Simulation summary

[r2SCAN+rVV10] Sr3LaY3Te8 (space group No. 166): ε2 at 3 eV excluding the intraband (Drude) term = 5.1, ε2 at 5 eV excluding the intraband (Drude) term = 9.6
[r2SCAN] Mn5Ru3 (space group No. 47): ε2 at 3 eV excluding the intraband (Drude) term = 23, ε2 at 5 eV excluding the intraband (Drude) term = 9.4
[r2SCAN] PtSc6Se5 (space group C2/m): ε2 at 0.5 eV excluding the intraband (Drude) term = 35, ε2 at 0.75 eV excluding the intraband (Drude) term = 29, ε2 at 1 eV excluding the intraband (Drude) term = 21, ε2 at 1.25 eV excluding the intraband (Drude) term = 19, ε2 at 1.5 eV excluding the intraband (Drude) term = 15, ε2 at 2 eV excluding the intraband (Drude) term = 7.8
[r2SCAN] La3YS4 (space group Cmmm): ε2 at 3 eV excluding the intraband (Drude) term = 1.9, ε2 at 5 eV excluding the intraband (Drude) term = 4.0